triclinic AuF<sub>12</sub>Sb<sub>2</sub> (space group P-1, #2) / r2SCAN+rVV10 shifted to the HSE06 gap / refractive index at 589 nm (at 33° from c): 1.52 / refractive index at 589 nm (at 41° from b): 1.58 / refractive index at 589 nm (at 50° from b): 1.59
KCuMgSe2 (space group P2/c) / r2SCAN+rVV10 shifted to the HSE06 gap / refractive index at 589 nm (at 26° from a): 2.24 / refractive index at 589 nm (at 48° from c): 2.26 / refractive index at 589 nm (along b): 2.26
DyH2Br (space group R-3m) / r2SCAN+rVV10 shifted to the HSE06 gap / refractive index at 589 nm (across c): 2.50 / refractive index at 589 nm (along c): 2.24
monoclinic Cl<sub>8</sub>Pb<sub>2</sub>TlY (space group P2/m, #10) / r2SCAN+rVV10 shifted to the HSE06 gap / refractive index at 589 nm (at 22° from c): 1.95 / refractive index at 589 nm (at 22° from a): 1.97 / refractive index at 589 nm (along b): 2.01
CsTlVCl6 (space group C2) / r2SCAN+U+rVV10 shifted to the HSE06 gap / refractive index at 589 nm (at 9° from a): 1.96 / refractive index at 589 nm (nearly perpendicular to the ab plane): 2.00 / refractive index at 589 nm (along b): 2.43
Mg6CdZnO8 (space group P4/mmm) / r2SCAN shifted to the HSE06 gap / refractive index at 589 nm (across c): 1.84 / refractive index at 589 nm (along c): 1.83
monoclinic Ag<sub>2</sub>F<sub>7</sub>Ge (space group C2/c, #15) / r2SCAN shifted to the HSE06 gap / refractive index at 589 nm (nearly perpendicular to the bc plane): 1.48 / refractive index at 589 nm (along b): 1.49 / refractive index at 589 nm (at 7° from c): 1.93
monoclinic C<sub>16</sub>H<sub>19</sub>NO<sub>4</sub> (space group P2<sub>1</sub>, #4) / r2SCAN+rVV10 shifted to the HSE06 gap / refractive index at 589 nm (at 16° from c): 1.57 / refractive index at 589 nm (at 29° from a): 1.75 / refractive index at 589 nm (along b): 1.88
orthorhombic magnesium arsenate (space group Cmce, #64) / r2SCAN shifted to the HSE06 gap / refractive index at 589 nm (along a): 1.76 / refractive index at 589 nm (along b): 1.74 / refractive index at 589 nm (along c): 1.74
monoclinic MnS<sub>4</sub>Sn (space group P2/m, #10) / r2SCAN+rVV10 shifted to the HSE06 gap / refractive index at 589 nm (perpendicular to the ab plane): 3.31 / refractive index at 589 nm (along b): 4.08 / refractive index at 589 nm (along a): 3.95
orthorhombic BrCl<sub>3</sub>Ti (space group Pmn2<sub>1</sub>, #31) / r2SCAN+rVV10 shifted to the HSE06 gap / refractive index at 589 nm (along a): 1.92 / refractive index at 589 nm (along b): 2.01 / refractive index at 589 nm (along c): 1.93
tetragonal HfMoN<sub>4</sub>Rb<sub>2</sub> (space group I-4, #82) / r2SCAN shifted to the HSE06 gap / refractive index at 589 nm (across c): 2.52 / refractive index at 589 nm (along c): 2.51
orthorhombic Cs<sub>2</sub>LiSb<sub>2</sub>Sc (space group Ibam, #72) / r2SCAN+rVV10 shifted to the HSE06 gap / refractive index at 589 nm (along a): 3.18 / refractive index at 589 nm (along b): 2.94 / refractive index at 589 nm (along c): 3.32
triclinic CaCoO<sub>7</sub>P<sub>2</sub> (space group P-1, #2) / r2SCAN+U shifted to the HSE06 gap / refractive index at 589 nm (at 34° from a): 1.69 / refractive index at 589 nm (at 28° from b): 1.70 / refractive index at 589 nm (at 9° from c): 1.72
Nb2TeO8 (space group C2/m) / r2SCAN shifted to the HSE06 gap / refractive index at 589 nm (at 34° from a): 1.97 / refractive index at 589 nm (along b): 2.01 / refractive index at 589 nm (at 41° from c): 2.12
rhombohedral zinc selenide (space group R3m, #160) / r2SCAN shifted to the HSE06 gap / refractive index at 589 nm (across c): 2.61 / refractive index at 589 nm (along c): 2.62; vs experimental value: ZnSe (F-43m): refractive index 2.66 (at 588 nm); ZnSe (phase not stated): refractive index 2.66 (single crystal, at 550 nm, cubic)
orthorhombic AsBaInO (space group Pmc2<sub>1</sub>, #26) / r2SCAN+rVV10 shifted to the HSE06 gap / refractive index at 589 nm (along a): 3.35 / refractive index at 589 nm (along b): 2.69 / refractive index at 589 nm (along c): 2.48
Ce2PuS6 (space group Immm) / r2SCAN shifted to the HSE06 gap / refractive index at 589 nm (along a): 4.76 / refractive index at 589 nm (along b): 4.45 / refractive index at 589 nm (along c): 4.51
trigonal Ga<sub>3</sub>Ge<sub>2</sub>O<sub>14</sub>Sr<sub>3</sub>Ta (space group P321, #150) / r2SCAN shifted to the HSE06 gap / refractive index at 589 nm (across c): 1.81 / refractive index at 589 nm (along c): 1.87
C10H6N4O4S2 (space group P21/c) / r2SCAN+rVV10 shifted to the HSE06 gap / refractive index at 589 nm (along a): 2.09 / refractive index at 589 nm (perpendicular to the ab plane): 2.53 / refractive index at 589 nm (along b): 3.77
monoclinic As<sub>2</sub>Ba (space group P2<sub>1</sub>/c, #14) / r2SCAN+rVV10 shifted to the HSE06 gap / refractive index at 589 nm (nearly perpendicular to the bc plane): 3.32 / refractive index at 589 nm (along b): 3.94 / refractive index at 589 nm (at 6° from c): 4.03
monoclinic CaGeO<sub>5</sub>Zr (space group C2/c, #15) / r2SCAN shifted to the HSE06 gap / refractive index at 589 nm (nearly perpendicular to the bc plane): 1.84 / refractive index at 589 nm (along b): 1.87 / refractive index at 589 nm (at 4° from c): 1.90
tetragonal Ba<sub>2</sub>CrO<sub>6</sub>Zr (space group I4/mmm, #139) / r2SCAN+U shifted to the HSE06 gap / refractive index at 589 nm (across c): 2.44 / refractive index at 589 nm (along c): 2.20
triclinic Co<sub>2</sub>MnO<sub>24</sub>P<sub>6</sub>Ti<sub>3</sub> (space group P1, #1) / r2SCAN+U shifted to the HSE06 gap / refractive index at 589 nm (at 54° from c): 1.91 / refractive index at 589 nm (at 53° from a): 1.92 / refractive index at 589 nm (at 33° from b): 1.93
monoclinic BaF<sub>5</sub>Mo (space group C2/c, #15) / r2SCAN+U shifted to the HSE06 gap / refractive index at 589 nm (along c): 1.51 / refractive index at 589 nm (along b): 1.52 / refractive index at 589 nm (perpendicular to the bc plane): 1.54
orthorhombic BiSbSe<sub>3</sub> / r2SCAN+rVV10 shifted to the HSE06 gap / refractive index at 589 nm (along a): 4.33 / refractive index at 589 nm (along b): 5.82 / refractive index at 589 nm (along c): 5.13
orthorhombic Cl<sub>4</sub>MnTl (space group Cccm, #66) / r2SCAN+U+rVV10 shifted to the HSE06 gap / refractive index at 589 nm (along a): 1.83 / refractive index at 589 nm (along b): 1.78 / refractive index at 589 nm (along c): 1.67
orthorhombic Cl<sub>2</sub>S<sub>2</sub>TbTm (space group Pmm2, #25) / r2SCAN+rVV10 shifted to the HSE06 gap / refractive index at 589 nm (along a): 2.16 / refractive index at 589 nm (along b): 2.28 / refractive index at 589 nm (along c): 2.06
orthorhombic silver phosphate (space group Pmn2<sub>1</sub>, #31) / r2SCAN shifted to the HSE06 gap / refractive index at 589 nm (along a): 2.05 / refractive index at 589 nm (along b): 1.99 / refractive index at 589 nm (along c): 2.00; vs experimental value: Ag3PO4 (cubic H2_1, P-43n): refractive index 1.975 (at 589 nm); Ag3PO4 (cubic, H2_1 type): refractive index 1.975 (at 589 nm)
orthorhombic F<sub>8</sub>O<sub>5</sub>Y<sub>6</sub> (space group C222, #21) / r2SCAN shifted to the HSE06 gap / refractive index at 589 nm (along a): 1.74 / refractive index at 589 nm (along b): 1.72 / refractive index at 589 nm (along c): 1.70
hexagonal AgBiO<sub>2</sub> (space group P6<sub>3</sub>/mmc, #194) / r2SCAN shifted to the HSE06 gap + spin-orbit coupling / refractive index at 589 nm (across c): 2.76 / refractive index at 589 nm (along c): 2.46
monoclinic CoIrSi<sub>2</sub>V<sub>2</sub> (space group Pm, #6) / r2SCAN shifted to the HSE06 gap / refractive index at 589 nm (along b): 7.03 / refractive index at 589 nm (along a): 7.08 / refractive index at 589 nm (perpendicular to the ab plane): 7.20